1. TiIrO4 (space group No. 65), (010) facet, 6.5 Å film: PBEsol workfunction 5.95 eV
2. MnP, (001) film, about 9 Å thick, with B for the outermost P: PBEsol (remark: doubtful: the cells may be in different spin or electronic states, so their differences needn't come from the stated change) workfunction 4.99 eV
3. NbWCN (space group No. 156), (11-20) facet, 4.4 Å film: BLYP workfunction 3.46 eV
4. GeSb2Se4 (space group No. 160), two-dimensional structure, 1 layer: vdW-DF2 (remark: doubtful) workfunction 6.11 eV
5. TiNbO4 (space group No. 65), (100) facet, 13.2 Å film: LDA workfunction 5.14 eV
6. Pd2GaSb (space group No. 31), (100) facet, 5.6 Å film: PBEsol workfunction 4.62 eV
7. hexagonal GeSb2Te4 (space group R-3m), (10-11) surface, 11.2 Å film: PBEsol workfunction 4.85 eV
8. YNbSe4 (space group No. 10), two-dimensional structure, 3 layers: r²SCAN workfunction 5.93 eV
9. WTiO4 (space group No. 65), (010) facet, 6.9 Å film: PBE workfunction 5.12 eV
10. HfNbS4 (space group No. 10), two-dimensional structure, 1 layer: PBE workfunction 5.44 eV
11. FeSi-type CrSi, (001) facet, 4.5 Å film: PBE (remark: doubtful) workfunction 4.58 eV [lab value: CrSi (P213): work function 3.47 eV (298 K)]
12. MoFe (space group No. 67), (010) facet, 4.2 Å film: PBEsol workfunction 4.62 eV
13. GeNiSi, (110)-oriented film, about 8 Å thick: PBEsol workfunction 4.73 eV
14. HfNbSe4 (space group No. 10), two-dimensional structure, 1 layer: PBE+D3(BJ) workfunction 4.97 eV
15. MoPI (space group No. 186), two-dimensional structure, 1 layer: r²SCAN (remark: doubtful) workfunction 4.94 eV
16. tistarite (Ti2O3), (0001) facet, 7.0 Å film: LDA workfunction 3.36 eV [lab value: Ti2O3 (R-3c): work function 3.9 eV (single crystal, (10-12) face, UHV cleaved)]